Computed values

[v2-sregTM] CaMnFeSi2 (I-4m2), (100) surface, 7.7 Å film: density of states within about 0.2 eV of the Fermi level = 0.574 states/eV per atom, largest spin moment on one atom = 3.200 μB
[optB86b-vdW] IrB(11-20) surface (P-6m2), d_slab = 10.6 Å: density of states within about 0.2 eV of the Fermi level = 0.470 states/eV per atom
[r2SCAN+SOC] Nb2W8Mo (C2/m), (100) surface, 15.6 Å film: density of states within about 0.2 eV of the Fermi level = 0.567 states/eV per atom
[r2SCAN] Sc2AgGa(110) surface (P4/mmm), d_slab = 4.7 Å: density of states within about 0.2 eV of the Fermi level = 0.937 states/eV per atom
[HSE03] ZrPdAg (P63/mmc), (11-20) surface, 7.1 Å film (remark: doubtful): density of states within about 0.2 eV of the Fermi level = 0.875 states/eV per atom
[PBEsol] YbZnPb(10-10) surface (P6_3mc), d_slab = 12.2 Å (remark: doubtful): density of states within about 0.2 eV of the Fermi level = 2.650 states/eV per atom
[r2SCAN] Ta3Ru2Al (P4/mmm), (110) surface, 6.3 Å film: density of states within about 0.2 eV of the Fermi level = 0.681 states/eV per atom
[HSE06] HfNi2Cu(100) surface (I4/mmm), d_slab = 7.5 Å: density of states within about 0.2 eV of the Fermi level = 0.594 states/eV per atom